{"formula": "orthorhombic Cs3RbCl4 (cesium rubidium chloride)", "sg": "#65", "xc": "GGA-PBE", "calculated bandgap energy [eV]": 4.93}
{"formula": "orthorhombic InVSe4 (indium vanadium selenide)", "sg": "#31", "case": "+1.6% isotropic strain within the (001) plane", "xc": "PBE+D3(BJ)", "longest V–X distance (X = first-shell neighbor) [angstrom]": 2.539, "perpendicular strain ε⊥ along the (001) normal [%]": -1.435}
{"formula": "tetragonal Li5AgO2S", "sg": "#123", "xc": "optB88-vdW", "electron band mass [m₀]": 0.96}
{"formula": "4H-GaN", "sg": "P63mc", "case": "started as P63mc", "xc": "PET-OMat-S (machine-learned potential)", "remark": "doubtful: it includes the strain energy of another functional's geometry", "heat of formation [eV/atom]": -0.24}
{"formula": "monoclinic In5Ga3Te8 (indium gallium telluride)", "sg": "#5", "case": "sheared by +0.75% between the [100] and [010] axes", "xc": "DFT-LDA", "calculated minimum direct band gap [eV]": 0.439}
{"formula": "CuPt-ordered InAlP2", "sg": "#160", "xc": "GLLB-SC", "harmonic mean of the directional hole effective masses [m₀]": 0.308}
{"formula": "orthorhombic KBiF4 (potassium bismuth fluoride)", "sg": "#65", "xc": "RPBE", "heat of formation [eV/atom]": -2.63}
{"formula": "rhombohedral Sc2In2GaN5 (scandium indium gallium nitride)", "sg": "#160", "case": "-1% isotropic strain within the (0001) plane", "xc": "GGA-PBEsol", "electron band mass [m₀]": 0.36}